1. CoSi4 (P3121), Ni-on-Co substitution (Ni_Co), on 1 of 6 sublattice sites: N12 energy of substitution 0.77 eV
2. cubic PdSe2, Lu-on-Pd substitution (Lu_Pd), on 1 of 8 sublattice sites: hybrid DFT (HSE06) energy of substitution -2.79 eV
3. BaCrS2 (P4/nmm), Cu substituting for Cr, 1 in 8: SCAN+rVV10 (remark: doubtful: it includes the strain energy of another functional's geometry) energy of substitution 0.67 eV
4. TiRhCuAl (F-43m), Ga-on-Al substitution (Ga_Al), on 1 of 8 sublattice sites: DFT (PBEsol) energy of substitution 0.36 eV
5. LaPdGeN (P4/nmm), O substituting for N, 1 in 8: DFT (PBEsol) energy of substitution -2.32 eV
6. scheelite CaWO4, Te-on-Ca substitution (Te_Ca), on 1 of 8 sublattice sites: DFT (r2SCAN) (remark: doubtful: two programs disagree under PBEsol) energy of substitution 9.56 eV
7. hexagonal CsAlF4, Ga-on-Al substitution (Ga_Al), on 1 of 6 sublattice sites: DFT (PBEsol) energy of substitution 3.67 eV
8. HfSi2 (C2/c), Pb-on-Si substitution (Pb_Si) (next to 6 Hf and 2 Si), on 1 of 20 sublattice sites: DFT (PBEsol) energy of substitution 2.53 eV